GaNi4Sn3Y2 (P-4m2, tetragonal) by r2SCAN meta-GGA -> number of electrons in occupied 4d states per Y atom 2.1, centroid of the occupied Y 4d PDOS (E_F = 0) -2.37 eV, number of electrons in occupied 3d states per Ni atom 8.9, centroid of the occupied Ni 3d PDOS (E_F = 0) -1.83 eV, number of electrons in occupied 4s states per Ga atom 1.2, centroid of the occupied Ga 4s PDOS (E_F = 0) -6.65 eV
AlCa2La (P4mm, tetragonal) by r2SCAN meta-GGA -> mean atoms-in-molecules (AIM) charge on Ca 0.93 e, mean atoms-in-molecules (AIM) charge on La 0.05 e, mean atoms-in-molecules (AIM) charge on Al -1.90 e